First-principles data

Task: estimate the HSE06 result for C11H12Cl3NO3 in #2.
Answer: calculated Eg 4.87 eV

Q: What does r²SCAN+rVV10 give for ZnBi2Cs2Se5 in #62?
A: The energy above the ground-state hull is 0.0 meV per atom, the cohesive energy of the solid is 3.11 eV/atom, the density ρ is 5.83 g/cc and the formation energy with SOC is -0.862 eV/atom.

Q: What does r²SCAN give for Au2Cu4Ni in #139?
A: The 400–700 nm absorption cross section per volume of a sphere in water in the small-particle limit is 20 μm²/μm³ and the 700–1350 nm absorption cross section per volume of a sphere in water in the small-particle limit is 5.4 μm²/μm³.

Task: estimate the r²SCAN result for Hf4CaSr3O12 in #6.
Answer: first-order pressure coefficient of the electronic gap 9.4 meV/GPa, calculated slope of Eg versus the natural logarithm of volume -1.56 eV, calculated dE_g^dir/d ln V -1.56 eV and bulk modulus 167 GPa

Q: What does r²SCAN+rVV10 give for C6H4Cl8N2P4 in P21/c?
A: The effective electron mass in the b direction is 1.4 mₑ, the effective mass of electrons at an angle of 3° to the crystallographic a axis is 1.4 mₑ and the effective mass of electrons at an angle of 3° to the normal of the ab plane is 3.8 mₑ.

Task: estimate the r²SCAN result for RhSc2Ge2 in #127.
Answer: lightness (L*) 73, CIELAB a* (+ red, − green) 3, CIE 1976 b* coordinate -5 and CIELAB chroma C* 5

Task: estimate the r²SCAN result for Ga2Ba2Ge in #12.
Answer: n(Ge 4s) per atom summed over filled states 1.4, occupied Ge 4s band center relative to the Fermi level -8.61 eV, n(Ge 4p) per atom summed over filled states 3.4 and occupied Ge 4p band center relative to the Fermi level -2.54 eV

Task: estimate the r²SCAN+U result for Ba3Fe2TcO9 in P-3m1.
Answer: average Bader charge of Ba 1.59 e, average Bader charge of Fe 1.88 e, average Bader charge of Tc 2.48 e and average Bader charge of O -1.22 e

Task: estimate the r²SCAN+U shifted to the HSE06 gap result for CoLiCs2O4 in #70.
Answer: static refractive index n(0) 1.91, high-frequency relative permittivity 3.64, index of refraction at 589 nm 2.07, birefringence in the long-wavelength limit 0.230, Δn(589 nm) 0.363 and photon energy hν at the 1 per micron onset of direct absorption 2.42 eV

Q: What does r²SCAN shifted to the HSE06 gap + spin-orbit coupling give for SrPbO2H2Br2 in #8?
A: The photon energy hν at the 1 per micron onset of direct absorption is 3.83 eV, the calculated absorption onset energy minus bandgap is 0.09 eV, the photon energy hν at the 10 per micron onset of direct absorption is 4.25 eV, the direct-transition absorption coefficient α(589 nm) is 0.00 per μm and the ideal solar conversion efficiency of a 0.5 micron thick PV cell without phonon-assisted absorption is 0.2 %.

Task: estimate the r²SCAN result for Zr3Mn2S8 in #12.
Answer: effective electron mass in the b direction 0.38 mₑ, electron effective mass at 12° from the c axis 1.0 mₑ and mn* at 12° to the bc-plane normal 8.0 mₑ

Task: estimate the r²SCAN result for AlLa in #63 (remark: metallic, and in good metals electrons carry most of the heat).
Answer: carrier thermal conductivity at 300 K according to the Wiedemann–Franz law 16 W/mK, B/G ratio 1.54, P-wave velocity VP 4.45 km s⁻¹, shear wave velocity 2.62 km s⁻¹, average sound velocity 2.91 km s⁻¹, Debye temperature θD 290 K and κL,min 0.61 W/mK